Crystal  Symmetry  Theory  Electronic density of states near the Fermi level (within about 0.4 eV) [states/eV per atom]
strontium lanthanum titanium oxide SrLaTi2O6  Pmn21  HISS  0.245